vacancy-ordered double perovskite Rb2PdBr6 [Fm-3m] was studied in HSE06 hybrid DFT, where its calculated band gap equals 1.63 eV.

The Cu_Mg defect in MgCd₂HgS₄ [I4̄2m] (site fraction 1/4) was studied in DFT (PBEsol), where its ΔE_sub equals 2.92 eV.

Ru₂Si [C2/m] was studied in PET-OMAD-S (machine-learned potential), where its cell volume per atom equals 12.8 Å^3/atom.

The neutral V_Fe defect in Ta₅Mo₄Fe [P4/mmm] (40 atoms per supercell, pure elements as reference) was studied in r²SCAN+rVV10, where its ΔEf equals 2.48 eV.

Within MACE-MPA-0 (machine-learned potential), ReCoSi [P-62m] is found to have a cell volume per atom of 12.1 Å^3/atom.

Within r²SCAN+D3(BJ)-ATM, Ca₂AlSi [Amm2] is found to have a cell volume per atom of 25.6 Å^3/atom.

Within HSE12s, Ti₁₂C₃ON₂ [Cmm2] is found to have a cell volume per atom of 12.4 Å^3/atom.

Within DFT (PBEsol), Pd₂AuSn₄(110) surface [C2/m] (7.5-Å-thick slab) is found to have a calculated band gap of 0.00 eV.

The neutral Pd_Sr defect (16-fold site) in Sr₃Pd₈Au [C2/m] (36 atoms per supercell, pure elements as reference) was studied in GAM (remark: doubtful: it includes the strain energy of another functional's geometry), where its ΔEf equals 1.27 eV.

Ca₄N₂ClI(112̄0) surface [R3̄m] (3.7-Å-thick slab) was studied in HSE06 hybrid DFT, where its average nearest-neighbor distance ⟨dNN⟩ equals 2.424 Å, its vertical distance between the film's topmost and bottommost nuclei equals 3.173 Å and its closest atom–atom distance equals 2.207 Å.

orthorhombic Cu₃Ge(001) surface (13.5-Å-thick slab) was studied in r²SCAN+SOC, where its DOS near EF (about ±0.2 eV) equals 0.285 states/eV per atom.

Within DFT (PBEsol), a neutral Ru vacancy in Ba3Ru2O7 [I4/mmm] (24-atom cell) (remark: doubtful) is found to have a DOS near EF (about ±0.4 eV) of 0.462 states/eV per atom, a DOS spin polarization near EF of 39.14 %, a net spin magnetisation per cell of 1.657 μ_B and a largest on-site spin moment of 1.000 μ_B.

MnV2WO8 [Cmmm] was studied in r2SCAN meta-GGA, where its DOS near EF (about ±0.4 eV) equals 0.298 states/eV per atom, its DOS spin polarization near EF equals 99.00 % and its largest on-site spin moment equals 4.081 μ_B.

Within HSE12, the Co_Rh defect in Zr₃Rh₂PdAl₃ [P31m] (site fraction 1/6) is found to have a DOS near EF (about ±0.4 eV) of 0.286 states/eV per atom.

The (001) surface of BaCaSn [Pnma] (4.8 Å film) was studied in HSE03, where its calculated lowest direct band-gap energy E_dir equals 0.680 eV.

Within BEEF-vdW, the neutral V_Ti defect in LaTi₂Ir₂ [I4/mmm] (25 atoms per supercell, pure elements as reference) (remark: doubtful: it includes the strain energy of another functional's geometry) is found to have a ΔEf of 2.62 eV.

The Ti_Hf defect (7-fold site) in Hf₅AgSn₃ [P6₃/mcm] (site fraction 1/20) was studied in r2SCAN meta-GGA, where its ΔE_sub equals 0.11 eV.

Within DFT (PBEsol), the neutral Sb_Ga defect in Ni₅Ga₂Sb [I4/mmm] (cell size N_atoms = 32) is found to have a DOS near EF (about ±0.4 eV) of 0.526 states/eV per atom.

Within SG4, Zn substituting for Cu in NiCuAl2 [Fm-3m] (1 in 8) is found to have a DOS near EF (about ±0.4 eV) of 0.231 states/eV per atom.

The neutral Hg_Te defect (next to 2 Cd and 2 Hg) in BeCd₂HgTe₄ [Pmm2] (cell size N_atoms = 32) was studied in DD-RSH-CAM, where its calculated largest energy gap near the Fermi level equals 1.171 eV and its calculated energy gap between occupied and unoccupied states equals 1.171 eV.

The Te_Cl defect in Cs₂TlTiCl₆ [R3̄] (site fraction 1/18) was studied in r2SCAN meta-GGA, where its net spin magnetisation per cell equals 2 μ_B and its largest on-site spin moment equals 0.872 μ_B.

Ba2Zn7Al [P-4m2] was studied in DFT (PBEsol), where its K0 equals 50 GPa.

Sc₃VRu₄(110) surface [P4/mmm] (6.6-Å-thick slab) was studied in DFT (PBEsol), where its electron work function equals 4.34 eV.

The Au_Cu defect in Ir₄Cu [I4/m] (site fraction 1/8) was studied in r2SCAN meta-GGA, where its DOS near EF (about ±0.4 eV) equals 0.893 states/eV per atom.